Computed values

decomposition of adsorbed Ru(hfac)(CO)$_2$ to adsorbed Ru(CO)$_2$ and adsorbed hexafluoroacetylacetonate on Ru(0001), hfac: hexafluoroacetylacetonate | r²SCAN+rVV10//rev-vdW-DF2 (remark: this method puts whole depositions too far uphill) | reaction energy with each species adsorbed separately: -0.05 eV